Simulation summary

| Compound | Space group | Case | Functional | Remark | Result |
|---|---|---|---|---|---|
| Ni4ScMg | F-43m, cubic | neutral V_Sc center, 24-atom cell | DFT (PBEsol) | - | N(E) within ~0.4 eV of EF 0.931 states/eV per atom |
| Hf4ZnGeC2 | P-6m2 | Ta substituting for Hf (site 2 of 2), 1 in 16 | r²SCAN+D3(BJ) | - | N(E) within ~0.4 eV of EF 0.356 states/eV per atom |
| Al2Ag3Sr | P6/mmm, hexagonal | La_Sr center, 25% La | SOGGA | - | N(E) within ~0.4 eV of EF 0.499 states/eV per atom |
| Sn2In3Au4Sb | P3m1, trigonal | neutral V_In center (site 1 of 3), 30-atom cell | DFT (PBEsol) | - | N(E) within ~0.4 eV of EF 0.396 states/eV per atom |
| LiLaRhSi2 | F222 | - | r2SCAN meta-GGA | - | N(E) within ~0.4 eV of EF 0.550 states/eV per atom; shear modulus (VRH average) 54.12 GPa; E_Hill 138.5 GPa; VRH Poisson's ratio 0.280; polycrystalline longitudinal elastic wave velocity vl 5.586 km s⁻¹; vt (polycrystal) 3.089 km s⁻¹ |
| B2 CuPd | Pm-3m, cubic | Ti_Pd center, 1 in 16 | optPBE-vdW | - | N(E) within ~0.4 eV of EF 0.535 states/eV per atom |
| Ga3Al3AgSr | P4mm, tetragonal | - | WC | - | N(E) within ~0.4 eV of EF 0.272 states/eV per atom |
| Pd6ScLa | P4/mmm, tetragonal | neutral Sc_Pd center (next to 8 Pd and 4 Sc), 32-atom cell | OFR2 | - | N(E) within ~0.4 eV of EF 0.239 states/eV per atom |
| GaMo4S8 | F-43m, cubic | Se_S center (3-fold site), 12.5% Se | TM | doubtful: the cells may differ in a second way, such as a distortion that only some of them made, so their differences needn't come from the stated change | N(E) within ~0.4 eV of EF 0.463 states/eV per atom |
| Al2Y3S6 | C2/m, monoclinic | - | TASK | - | N(E) within ~0.4 eV of EF 0.410 states/eV per atom |
| NbHfN2 | P-6m2, hexagonal | C_N center (next to 3 Hf and 3 Nb), 1 in 24 | r2SCAN meta-GGA | - | N(E) within ~0.4 eV of EF 0.277 states/eV per atom |
| Al3Cu2PdZr3 | P31m, trigonal | neutral Cu_Al center, 27-atom cell | r²SCAN+rVV10 | - | N(E) within ~0.4 eV of EF 0.610 states/eV per atom |